DFT results

Fr3MnCl5 (space group I4/mcm) | r²SCAN+U+rVV10 shifted to the HSE06 gap | refractive index at long wavelengths: 1.68 | electronic permittivity: 2.82 | refractive index at 589 nm: 1.70 | birefringence at long wavelengths: 0.001 | birefringence at 589 nm: 0.001 | Abbe number: 46
CsBiSnTe3 (space group P21/m) | r²SCAN shifted to the HSE06 gap + SOC | refractive index at 589 nm (along b): 3.47 | refractive index at 589 nm (at 19° from a): 3.76 | refractive index at 589 nm (at 41° from c): 4.25
TiRuIrIn (space group F-43m) | HSE06 | theoretical band gap: 0.24 eV
Ir3Sn2Ge2 (space group C2/m) | r2SCAN | plasma frequency: 4.45 eV | rms Fermi velocity: 5.20 ×10⁵ m/s | resistivity times mean free path: 14.3 ×10⁻¹⁶ Ω m² | lowest plasma frequency: 3.03 eV | highest plasma frequency: 5.83 eV | resistivity times mean free path along best axis: 9.18 ×10⁻¹⁶ Ω m²
BaSiB2Se6 (space group P1) | HSE06 | theoretical band gap: 3.11 eV
Mg4IrZn (space group I4/mcm) | r2SCAN | interband ε2 (3 eV): 10 | interband ε2 (5 eV): 3.5
Rh4CuGe2 (space group R-3m) | r2SCAN | interband ε2 (0.5 eV): 62 | interband ε2 (0.75 eV): 32 | interband ε2 (1 eV): 26 | interband ε2 (1.25 eV): 18 | interband ε2 (1.5 eV): 15 | interband ε2 (2 eV): 17
Zn7In (space group Fm-3m) | r2SCAN | unscreened plasma energy of free electrons: 11.81 eV | lowest plasmon: 11.87 eV | plasmonic quality −ε1/ε2 at 633 nm: 8.0 | sunlight absorbed by an opaque piece: 8 % | daylight through a 10 nm film: 24 % | mean interband ε2 from 800 to 2500 nm: 7.9
V3B2 (space group P4/mbm) | r2SCAN | mean Bader basin volume (V): 9.5 Å³ | mean Bader basin volume (B): 10.1 Å³
CrRuAs2 (space group Pmn2_1) | r2SCAN | magnetisation: 0.51 T | spin polarisation at Fermi level: -15 %
Ni9SnGe2 (space group P4/mmm) | r2SCAN | interband ε2 (0.5 eV): 30 | interband ε2 (0.75 eV): 56 | interband ε2 (1 eV): 84 | interband ε2 (1.25 eV): 72 | interband ε2 (1.5 eV): 52 | interband ε2 (2 eV): 23
NH4CH2NS2 (space group Cc) | r²SCAN+rVV10 | electrons per atom (filled shells, C 2p): 2.0 | band centre from the valence band top (filled shells, C 2p): -5.29 eV | electrons per atom (filled shells, H 1s): 0.5 | band centre from the valence band top (filled shells, H 1s): -8.57 eV | electrons per atom (filled shells, N 2p): 4.0 | band centre from the valence band top (filled shells, N 2p): -7.72 eV